Calculated properties

Crystal & Space group & Method & Magnetic moment [μB/atom] \\
\hline
Tc$_2$Cl$_8$F & C2/m & r2SCAN+rVV10 & 0.00 \\
Co$_3$TeO$_8$ & P6$_3$mc & r2SCAN+U & 0.08 \\